{"formula": "SbAs3O4F4", "sg": "P1", "xc": "r2SCAN50", "computed band gap [eV]": 7.50}
{"formula": "HfAsSb", "sg": "P4/nmm", "xc": "PET-MAD-S 1.6 (machine-learned potential)", "elastic constant C44 [GPa]": 21.18, "Poisson's ratio (Hill average)": 0.343, "longitudinal speed of sound in a polycrystal [km/s]": 4.048, "transverse speed of sound in a polycrystal [km/s]": 1.980, "elastic Debye temperature [K]": 236.3}
{"formula": "TiZrBSe", "sg": "R3m", "xc": "DFT-r2SCAN", "energy of formation [eV/atom]": -1.08}
{"formula": "half-Heusler CoZrAs", "case": "(001) biaxial strain, ε = +2.4%", "xc": "PET-OMat-S (machine-learned potential)", "remark": "without LO-TO splitting", "top optical phonon [cm-1]": 240}
{"formula": "SrCO3", "sg": "P21/m", "xc": "MACE-MPA-0 (machine-learned potential)", "bulk modulus [GPa]": 60, "experiment": "SrCO3 (strontianite, Pnma): bulk modulus 58 GPa (diamond-anvil direct volume measurement)"}
{"formula": "Sn2MoHfS8", "sg": "C2/m", "case": "(010) biaxial strain, ε_∥ = +1.5%, ε_⊥ = 0", "xc": "DFT-r2SCAN", "remark": "without LO-TO splitting", "top optical phonon [cm-1]": 336}
{"formula": "CdRbClBr2", "sg": "P2_1/m", "xc": "TASK", "remark": "doubtful", "hole mass (harmonic mean over directions) [m_e]": 4.175}
{"formula": "InPdPtSc", "sg": "F-43m", "case": "(111) biaxial strain, ε_∥ = -3.6%, ε_⊥ = 0", "xc": "DFT-r2SCAN", "computed band gap [eV]": 0.00}